DFT results

Zn on Ga's site with added H near the interface of Si3N4 on the polar faces of GaN (3.5 Å inside GaN from interface 1, Si3N4/GaN on the (0001) Ga face) was studied in r2SCAN (remark: one site in one model; shallow levels aren't counted; its depth differs with its charge), where its charge state with the lowest formation energy at every Fermi level in the GaN gap equals 0.00 e.